{"formula": "bare TiN(100) versus amorphous HfO2 with 6.7 OH per nm²", "case": "initial uptake of MoO2Cl2 after the inhibitor butanal (100 Pa; a full layer wherever it stays), precursor at 10 Pa", "xc": "transition-state theory on optB88-vdW//r2SCAN+rVV10 (no better than guessing on published processes)", "remark": "r2SCAN+rVV10 missed its lab check on sticking probabilities; first steps on ideal surfaces, not a film's selectivity; one patch of a glass that a learned potential made; the limits are for a further step that takes 1 s or no time; this approach missed its lab check on selectivity; uptake on HfO2 is rough; uptake on TiN(100) is rough", "lower limit of log10 of the uptake rate on TiN(100) over that on HfO2 (250 °C)": -10.1, "lower limit of log10 of the uptake rate on TiN(100) over that on HfO2 (400 °C)": -9.1, "lower limit of log10 of the uptake rate on TiN(100) over that on HfO2 (550 °C)": -10.2, "upper limit of log10 of the uptake rate on TiN(100) over that on HfO2 (250 °C)": -8.1, "upper limit of log10 of the uptake rate on TiN(100) over that on HfO2 (400 °C)": -7.3, "upper limit of log10 of the uptake rate on TiN(100) over that on HfO2 (550 °C)": -6.6}